DFT results

HgCd2Te3 (#9) by r2SCAN+rVV10 -> net moment 0.0 μB/atom